Calculated properties

| Crystal | Space group | Method | Theoretical smallest direct gap [eV] | Shear modulus (Hill average) [GPa] | Young's modulus (Hill average) [GPa] | Elastic constant C11 [GPa] | Elastic constant C12 [GPa] | Elastic constant C13 [GPa] |
|---|---|---|---|---|---|---|---|---|
| rhombohedral CdB2SiO6 | R-3, No. 148 | revPBE0 | 7.061 | 79.82 | 206.3 | 405.4 | 123.5 | 88.64 |